Computed values

Calculations on water attack on cluster-modeled InSb (In(OH)2(H2O)-SbH2) with In-Sb bond rupture in aqueous solution (3 extra explicit H2O, pure water, hydrolysis reaction) with PBE0-D3(BJ)/SMD//B3LYP-D4 (remark: this method missed its lab check; the change with temperature is unreliable; the metal has fewer neighbors than in many solids, so may react far more easily than its film; the metal may hold too few waters; ωB97M-V's barriers on metals are below measured ones) yield a log10 of the Eyring rate constant per bond (s⁻¹) in pure water at 80 °C of -5.4 and a log10 of the Eyring rate constant per bond (s⁻¹) in pure water at 160 °C of -3.4.
With PBE0-D3(BJ)/SMD//B3LYP-D4, we obtain for Si–C bond hydrolysis of the low-k SiCOH model cluster Si(OH)2F-CH3 in liquid water (+3 explicit H2O, pure H2O, direct, no adduct) (remark: this method missed its lab check; the change with temperature is unreliable) a log10 of the Eyring rate constant per bond (s⁻¹) in pure water at 80 °C of -15.0 and a log10 of the Eyring rate constant per bond (s⁻¹) in pure water at 160 °C of -11.6.
Calculations on the aqueous cleavage of the Si-C bond of Si(OH)3-CH2SiH3 (a cluster model of SiC or SiCO) by two HF (explicit solvation by 3 extra waters, 1 molar etchant in preassociated form, associative channel) with ωB97M-V/C-PCM//B3LYP-D4 (remark: this method missed its lab check; the change with temperature is unreliable) yield a log10 of the Eyring rate constant per bond (s⁻¹) at 80 °C and 1 M preassociated etchant of -14.3.
With r2SCAN-D4/SMD//B3LYP-D4, we obtain for the aqueous cleavage of the B-N bond of B(OH)2-NHB(NH2)2 (a cluster model of boron nitride) by HF with H3O⁺ (explicit solvation by 3 extra waters, 1 molar etchant in preassociated form, associative channel) (remark: this method missed its lab check; the change with temperature is unreliable) a log10 of the Eyring rate constant per bond (s⁻¹) at 80 °C and 1 M preassociated etchant of 7.1.
With r2SCAN-D4/SMD//B3LYP-D4, we obtain for the aqueous cleavage of the Si-H bond of SiH(GeH3)2-H (a cluster model of SiGe) by water (3 further explicit waters, in pure water, direct path with no adduct) (remark: this method missed its lab check; the change with temperature is unreliable) a log10 of the Eyring rate constant per bond (s⁻¹) in pure water at 80 °C of -5.6 and a log10 of the Eyring rate constant per bond (s⁻¹) in pure water at 160 °C of -3.8.
With ωB97M-V/C-PCM//B3LYP-D4, we obtain for the aqueous cleavage of the Zr-O bond of Zr(OH)2F-OZr(OH)3 (a cluster model of ZrO2) by HF with H3O⁺ (3 further explicit waters, etchant at 1 mol/L, its parts already together, a path on which the metal first binds the new group) (remark: this method missed its lab check; the change with temperature is unreliable; the metal has fewer neighbors than in many solids, so may react far more easily than its film; the metal may hold too few waters; ωB97M-V's barriers on metals are below measured ones; forms with a further bridge, which can be much lower, were left out) a log10 of the Eyring rate constant per bond (s⁻¹) at 80 °C and 1 M preassociated etchant of 1.6.
With LC-ωPBE-D3(BJ)/SMD//B3LYP-D4, we obtain for the breaking of the Si-N bond by HF2⁻(aq) in SiN_x modeled as the cluster SiF3-NHSiH3 (3 additional explicit H₂O, etchant at 1 mol L⁻¹, associative reaction path) (remark: this method missed its lab check; the change with temperature is unreliable; ωB97M-V's Si-N barriers are far below those from measured etch rates) a log10 k (Eyring, per bond, k in s⁻¹, 80 °C, 1 M etchant) of 7.4.
With r2SCAN-D4/SMD//B3LYP-D4, we obtain for the aqueous cleavage of the Ge-Si bond of Ge(SiH3)2(OH)-SiH3 (a cluster model of SiGe) by OH⁻ (3 further explicit waters, etchant at 1 mol/L, direct path with no adduct) (remark: this method missed its lab check; the change with temperature is unreliable; ωB97M-V's barriers for Ge and SiGe are far above those from measured etch rates) a log10 k (Eyring, per bond, k in s⁻¹, 80 °C, 1 M etchant) of -2.0.
With PBE0-D3(BJ)/SMD//B3LYP-D4, we obtain for Ge-Si bond breaking by NH3(aq) in SiGe modeled as a Ge(SiH3)(OH)2-SiH3 cluster (3 additional explicit water molecules, 1 M etchant, direct pathway without adduct formation) (remark: this method missed its lab check; the change with temperature is unreliable; ωB97M-V's barriers for Ge and SiGe are far above those from measured etch rates) a log10 k (Eyring, per bond, k in s⁻¹, 80 °C, 1 M etchant) of -8.9.
With PBE0-D3(BJ)/SMD//B3LYP-D4, we obtain for the aqueous cleavage of the Al-O bond of [AlF2(H2O)3-OH2]⁺ by water (3 further explicit waters, in pure water, water exchange) (remark: this method missed its lab check; the change with temperature is unreliable; ωB97M-V's barriers on metals are below measured ones) a log10 of the Eyring rate constant per bond (s⁻¹) in pure water at 80 °C of 8.4 and a log10 of the Eyring rate constant per bond (s⁻¹) in pure water at 160 °C of 7.7.
Calculations on P–O bond cleavage by H2O in the PSG cluster model PO(OH)2-OPO(OH)2 in aqueous solution (+3 explicit H2O, pure H2O, direct, no adduct) with ωB97M-V/C-PCM//B3LYP-D4 (remark: this method missed its lab check; the change with temperature is unreliable) yield a log10 of the Eyring rate constant per bond (s⁻¹) in pure water at 80 °C of -3.3 and a log10 of the Eyring rate constant per bond (s⁻¹) in pure water at 160 °C of -0.3.
Calculations on the aqueous cleavage of the Si-Cl bond of SiCl3-Cl by HF2⁻ (3 further explicit waters, etchant at 1 mol/L, associative path) with LC-ωPBE-D3(BJ)/SMD//B3LYP-D4 (remark: this method missed its lab check; the change with temperature is unreliable) yield a log10 k (Eyring, per bond, k in s⁻¹, 80 °C, 1 M etchant) of 4.0.
With ωB97M-V/C-PCM//B3LYP-D4, we obtain for the aqueous oxidation of the Si-Si bond of SiHF2-SiH3 (a cluster model of silicon) by H2O2 (3 further explicit waters, etchant at 1 mol/L, multistep oxidation) (remark: this method missed its lab check; the change with temperature is unreliable) a log10 k (Eyring, per bond, k in s⁻¹, 80 °C, 1 M etchant) of 0.9.
With ωB97M-V/C-PCM//B3LYP-D4, we obtain for the aqueous reaction between the HF2⁻ anion and Si(OH)3-CH2SiH3 (a cluster analogue of SiC or SiCO) that breaks the Si–C linkage (1 further explicit water, etchant at 1 mol/L, associative path) (remark: this method missed its lab check; the change with temperature is unreliable; B3LYP-D4 and ωB97M-V disagree, so the saddle may be misplaced; with so few waters the separated reactants lie too high, so the etchant seems too reactive) a log10 k (Eyring, per bond, k in s⁻¹, 80 °C, 1 M etchant) of -8.8.
Calculations on the aqueous cleavage of the Si-N bond of Si(OH)2-NH in the ring Si(OH)2NH(SiH2NH)3 (a cluster model of silicon nitride) by HF with H3O⁺ (explicit solvation by 3 extra waters, 1 molar etchant in preassociated form, associative channel) with r2SCAN-D4/SMD//B3LYP-D4 (remark: this method missed its lab check; the change with temperature is unreliable; ωB97M-V's Si-N barriers are far below those from measured etch rates) yield a log10 of the Eyring rate constant per bond (s⁻¹) at 80 °C and 1 M preassociated etchant of 7.3.
With r2SCAN-D4/SMD//B3LYP-D4, we obtain for the aqueous cleavage of the Si-O bond of Si((CH2)3NH2)(OH)2-OSiH3 (a cluster model of a low-k film or a silane's monolayer) by HF2⁻ (3 further explicit waters, etchant at 1 mol/L, associative path) (remark: this method missed its lab check; the change with temperature is unreliable) a log10 k (Eyring, per bond, k in s⁻¹, 80 °C, 1 M etchant) of 4.9.